First-principles data

Formula, Space group, Case, Functional, Remark, Result
BaInTaO₅, No. 15, CB electrons, r2SCAN + spin-orbit coupling, -, thermopower at 900 K for a doping level of 1e+18 cm⁻³ -549 uV/K; thermopower at 900 K for a doping level of 1e+19 cm⁻³ -352 uV/K; thermopower at 900 K for a doping level of 1e+20 cm⁻³ -169 uV/K
pyrite-type RuSe₂, -, free holes, r2SCAN + spin-orbit coupling, "The undoped crystal's own electrons and holes change the coefficient by 10 μV/K or more up to 10¹⁹ per cm³ at 600 K and up to 10²⁰ at 900 K, and the second set's often at heavier doping and lower temperature too. Those values, of which some even have their sign reversed, hang on the gap, and on giving electrons and holes the same relaxation time. r2SCAN usually makes a gap too narrow. HSE06 gives these bands a gap of 1.24 eV", thermopower at 900 K for a doping level of 1e+18 cm⁻³ -201 uV/K; thermopower at 900 K for a doping level of 1e+19 cm⁻³ -160 uV/K; thermopower at 900 K for a doping level of 1e+20 cm⁻³ 343 uV/K; thermopower at 900 K for a doping level of 1e+21 cm⁻³ 306 uV/K
CaAu₂SnS₄, No. 23, free holes, r2SCAN + spin-orbit coupling, -, thermopower at 900 K for a doping level of 1e+18 cm⁻³ 605 uV/K; thermopower at 900 K for a doping level of 1e+19 cm⁻³ 408 uV/K; thermopower at 900 K for a doping level of 1e+20 cm⁻³ 217 uV/K; thermopower at 900 K for a doping level of 1e+21 cm⁻³ 77 uV/K
BaMg4Si3, P4/mmm, holes, HSE06 + spin-orbit coupling, -, thermopower at 900 K for a doping level of 1e+18 cm⁻³ 44 uV/K; thermopower at 900 K for a doping level of 1e+19 cm⁻³ 46 uV/K; thermopower at 900 K for a doping level of 1e+20 cm⁻³ 61 uV/K; thermopower at 900 K for a doping level of 1e+21 cm⁻³ 96 uV/K
CsAlF₄·2H₂O, No. 15, CB electrons, HSE06 + spin-orbit coupling, -, thermopower at 900 K for a doping level of 1e+18 cm⁻³ -547 uV/K; thermopower at 900 K for a doping level of 1e+19 cm⁻³ -350 uV/K; thermopower at 900 K for a doping level of 1e+20 cm⁻³ -166 uV/K
alpha-CsPbCl₃, -, free holes, HSE06 + spin-orbit coupling, -, thermopower at 900 K for a doping level of 1e+18 cm⁻³ 419 uV/K; thermopower at 900 K for a doping level of 1e+19 cm⁻³ 230 uV/K; thermopower at 900 K for a doping level of 1e+20 cm⁻³ 90 uV/K
RbNdO₂, No. 166, free holes, r2SCAN + spin-orbit coupling, -, thermopower at 900 K for a doping level of 1e+18 cm⁻³ 921 uV/K; thermopower at 900 K for a doping level of 1e+19 cm⁻³ 723 uV/K; thermopower at 900 K for a doping level of 1e+20 cm⁻³ 524 uV/K; thermopower at 900 K for a doping level of 1e+21 cm⁻³ 326 uV/K
AgTaO3, P4/mbm, holes, r2SCAN + spin-orbit coupling, -, thermopower at 900 K for a doping level of 1e+18 cm⁻³ 839 uV/K; thermopower at 900 K for a doping level of 1e+19 cm⁻³ 641 uV/K; thermopower at 900 K for a doping level of 1e+20 cm⁻³ 445 uV/K; thermopower at 900 K for a doping level of 1e+21 cm⁻³ 259 uV/K
B20 RhSi, No. 198, free holes, r2SCAN + spin-orbit coupling, "The undoped crystal's own electrons and holes change the coefficient by 10 μV/K or more up to 10²¹ per cm³ at 300 K, up to 10²¹ at 600 K and up to 10²¹ at 900 K, and the second set's often at heavier doping and lower temperature too. Those values hang on the overlap, and on giving electrons and holes the same relaxation time. HSE06 gives these bands no gap", thermopower at 900 K for a doping level of 1e+18 cm⁻³ 22 uV/K; thermopower at 900 K for a doping level of 1e+19 cm⁻³ 22 uV/K; thermopower at 900 K for a doping level of 1e+20 cm⁻³ 27 uV/K; thermopower at 900 K for a doping level of 1e+21 cm⁻³ 63 uV/K
Sr₂Bi, No. 139, CB electrons, r2SCAN + spin-orbit coupling, "The undoped crystal's own electrons and holes change the coefficient by 10 μV/K or more up to 10²⁰ per cm³ at 300 K, up to 10²¹ at 600 K and up to 10²¹ at 900 K, and the second set's often at heavier doping and lower temperature too. Those values, of which some even have their sign reversed, hang on the overlap, and on giving electrons and holes the same relaxation time. r2SCAN can close a real gap. HSE06 gives these bands no gap", thermopower at 900 K for a doping level of 1e+18 cm⁻³ -12 uV/K; thermopower at 900 K for a doping level of 1e+19 cm⁻³ -13 uV/K; thermopower at 900 K for a doping level of 1e+20 cm⁻³ -18 uV/K; thermopower at 900 K for a doping level of 1e+21 cm⁻³ -58 uV/K
SrBi₂O₄, No. 166, CB electrons, HSE06 + spin-orbit coupling, -, thermopower at 900 K for a doping level of 1e+18 cm⁻³ -791 uV/K; thermopower at 900 K for a doping level of 1e+19 cm⁻³ -593 uV/K; thermopower at 900 K for a doping level of 1e+20 cm⁻³ -394 uV/K; thermopower at 900 K for a doping level of 1e+21 cm⁻³ -194 uV/K
Ag₂SiP₂, No. 122, free holes, r2SCAN + spin-orbit coupling, "The undoped crystal's own electrons and holes change the coefficient by 10 μV/K or more up to 10¹⁸ per cm³ at 600 K and up to 10¹⁹ at 900 K, and the second set's often at heavier doping and lower temperature too. Those values, of which some even have their sign reversed, hang on the gap, and on giving electrons and holes the same relaxation time. r2SCAN usually makes a gap too narrow. HSE06 gives these bands a gap of 0.62 eV", thermopower at 900 K for a doping level of 1e+18 cm⁻³ -32 uV/K; thermopower at 900 K for a doping level of 1e+19 cm⁻³ 232 uV/K; thermopower at 900 K for a doping level of 1e+20 cm⁻³ 167 uV/K; thermopower at 900 K for a doping level of 1e+21 cm⁻³ 110 uV/K
HfNCl, R-3m, holes, HSE06 + spin-orbit coupling, -, thermopower at 900 K for a doping level of 1e+18 cm⁻³ 655 uV/K; thermopower at 900 K for a doping level of 1e+19 cm⁻³ 458 uV/K; thermopower at 900 K for a doping level of 1e+20 cm⁻³ 265 uV/K; thermopower at 900 K for a doping level of 1e+21 cm⁻³ 114 uV/K
Sr2CaPN, P4/mmm, electrons, r2SCAN + spin-orbit coupling, "The undoped crystal's own electrons and holes change the coefficient by 10 μV/K or more up to 10¹⁸ per cm³ at 900 K, and the second set's often at heavier doping and lower temperature too. Those values hang on the gap, and on giving electrons and holes the same relaxation time. r2SCAN usually makes a gap too narrow. HSE06 gives these bands a gap of 1.06 eV", thermopower at 900 K for a doping level of 1e+18 cm⁻³ -310 uV/K; thermopower at 900 K for a doping level of 1e+19 cm⁻³ -310 uV/K; thermopower at 900 K for a doping level of 1e+20 cm⁻³ -162 uV/K
beta1-NiZn, -, free holes, r2SCAN + spin-orbit coupling, "The undoped crystal's own electrons and holes change the coefficient by 10 μV/K or more up to 10²¹ per cm³ at 300 K, up to 10²¹ at 600 K and up to 10²¹ at 900 K, and the second set's often at heavier doping and lower temperature too. Those values, of which some even have their sign reversed, hang on the overlap, and on giving electrons and holes the same relaxation time", thermopower at 900 K for a doping level of 1e+18 cm⁻³ -10 uV/K; thermopower at 900 K for a doping level of 1e+19 cm⁻³ -10 uV/K; thermopower at 900 K for a doping level of 1e+20 cm⁻³ -10 uV/K; thermopower at 900 K for a doping level of 1e+21 cm⁻³ -10 uV/K
TlBF₄, No. 62, free holes, HSE06 + spin-orbit coupling, "The holes are so heavy that they may hop rather than move in bands, which the calculation assumes", thermopower at 900 K for a doping level of 1e+18 cm⁻³ 878 uV/K; thermopower at 900 K for a doping level of 1e+19 cm⁻³ 679 uV/K; thermopower at 900 K for a doping level of 1e+20 cm⁻³ 481 uV/K; thermopower at 900 K for a doping level of 1e+21 cm⁻³ 284 uV/K
Cs₃SiF₇, No. 127, CB electrons, r2SCAN + spin-orbit coupling, -, thermopower at 900 K for a doping level of 1e+18 cm⁻³ -534 uV/K; thermopower at 900 K for a doping level of 1e+19 cm⁻³ -337 uV/K; thermopower at 900 K for a doping level of 1e+20 cm⁻³ -155 uV/K
TiCoAs, Pnma, holes, r2SCAN + spin-orbit coupling, "The undoped crystal's own electrons and holes change the coefficient by 10 μV/K or more up to 10²¹ per cm³ at 300 K, up to 10²¹ at 600 K and up to 10²¹ at 900 K, and the second set's often at heavier doping and lower temperature too. Those values, of which some even have their sign reversed, hang on the overlap, and on giving electrons and holes the same relaxation time. r2SCAN can close a real gap. HSE06 gives these bands no gap", thermopower at 900 K for a doping level of 1e+18 cm⁻³ -8 uV/K; thermopower at 900 K for a doping level of 1e+19 cm⁻³ -7 uV/K; thermopower at 900 K for a doping level of 1e+20 cm⁻³ -5 uV/K; thermopower at 900 K for a doping level of 1e+21 cm⁻³ 24 uV/K
AgGeBO4, I-4, electrons, r2SCAN + spin-orbit coupling, -, thermopower at 900 K for a doping level of 1e+18 cm⁻³ -522 uV/K; thermopower at 900 K for a doping level of 1e+19 cm⁻³ -326 uV/K; thermopower at 900 K for a doping level of 1e+20 cm⁻³ -147 uV/K
cubic perovskite CsYbF₃, -, free holes, r2SCAN + spin-orbit coupling, "The undoped crystal's own electrons and holes change the coefficient by 10 μV/K or more up to 10²¹ per cm³ at 300 K, up to 10²¹ at 600 K and up to 10²¹ at 900 K, and the second set's often at heavier doping and lower temperature too. Those values, of which some even have their sign reversed, hang on the gap, and on giving electrons and holes the same relaxation time. r2SCAN can close a real gap. HSE06 gives these bands a gap of 1.18 eV; The holes are so heavy that they may hop rather than move in bands, which the calculation assumes", thermopower at 900 K for a doping level of 1e+18 cm⁻³ -41 uV/K; thermopower at 900 K for a doping level of 1e+19 cm⁻³ -42 uV/K; thermopower at 900 K for a doping level of 1e+20 cm⁻³ -42 uV/K; thermopower at 900 K for a doping level of 1e+21 cm⁻³ -45 uV/K
CdGa4As4S, R3m, electrons, HSE06 + spin-orbit coupling, -, thermopower at 900 K for a doping level of 1e+18 cm⁻³ -323 uV/K; thermopower at 900 K for a doping level of 1e+19 cm⁻³ -157 uV/K; thermopower at 900 K for a doping level of 1e+20 cm⁻³ -104 uV/K
Cu₂CdO₄, No. 88, free holes, HSE06 + spin-orbit coupling, -, thermopower at 900 K for a doping level of 1e+18 cm⁻³ 804 uV/K; thermopower at 900 K for a doping level of 1e+19 cm⁻³ 606 uV/K; thermopower at 900 K for a doping level of 1e+20 cm⁻³ 408 uV/K; thermopower at 900 K for a doping level of 1e+21 cm⁻³ 212 uV/K
rhombohedral Bi, R-3m, electrons, r2SCAN + spin-orbit coupling, "The undoped crystal's own electrons and holes change the coefficient by 10 μV/K or more up to 10¹⁹ per cm³ at 300 K, up to 10¹⁹ at 600 K and up to 10²⁰ at 900 K, and the second set's often at heavier doping and lower temperature too. Those values hang on the overlap, and on giving electrons and holes the same relaxation time. r2SCAN can close a real gap. HSE06 gives these bands no gap", thermopower at 900 K for a doping level of 1e+18 cm⁻³ -13 uV/K; thermopower at 900 K for a doping level of 1e+19 cm⁻³ -24 uV/K; thermopower at 900 K for a doping level of 1e+20 cm⁻³ -96 uV/K; thermopower at 900 K for a doping level of 1e+21 cm⁻³ -133 uV/K
Cu₂InGaO₄, No. 164, free holes, r2SCAN + spin-orbit coupling, "The undoped crystal's own electrons and holes change the coefficient by 10 μV/K or more up to 10¹⁸ per cm³ at 600 K and up to 10¹⁹ at 900 K, and the second set's often at heavier doping and lower temperature too. Those values, of which some even have their sign reversed, hang on the gap, and on giving electrons and holes the same relaxation time. r2SCAN usually makes a gap too narrow. HSE06 gives these bands a gap of 1.86 eV", thermopower at 900 K for a doping level of 1e+18 cm⁻³ -188 uV/K; thermopower at 900 K for a doping level of 1e+19 cm⁻³ 406 uV/K; thermopower at 900 K for a doping level of 1e+20 cm⁻³ 484 uV/K; thermopower at 900 K for a doping level of 1e+21 cm⁻³ 287 uV/K